Calculated properties

ScCuSi in P-62m by PBE -> magnetic moment per atom 0.0 μ_B/atom
Ce3Mo2N6 in I4/mmm by r2SCAN -> magnetic moment per atom 0.0 μ_B/atom
BiMnS2Br in C2/m by r2SCAN+rVV10 -> magnetic moment per atom 0.0 μ_B/atom
manganese ditelluride in R-3m by r2SCAN+rVV10 -> magnetic moment per atom 1.1 μ_B/atom
LuBeSi in P63/mmc by PBE -> magnetic moment per atom 0.0 μ_B/atom
Ni3Ga2Se2 in R-3m by r2SCAN (remark: the magnetic order is undecided) -> magnetic moment per atom 0.0 μ_B/atom
Co2F7 in Cmcm by r2SCAN+U (remark: the magnetic order is undecided) -> magnetic moment per atom 0.1 μ_B/atom
CaGeBr4 in R-3m by r2SCAN+rVV10 -> magnetic moment per atom 0.0 μ_B/atom
MgWRh6 in Fm-3m by r2SCAN -> magnetic moment per atom 0.0 μ_B/atom
MnNiAs in Pnma by r2SCAN+rVV10 -> magnetic moment per atom 1.3 μ_B/atom
Ti2CoAu2 in I4/mmm by r2SCAN -> magnetic moment per atom 0.0 μ_B/atom
SrNi3O6 in R-3c by r2SCAN+U -> magnetic moment per atom 0.0 μ_B/atom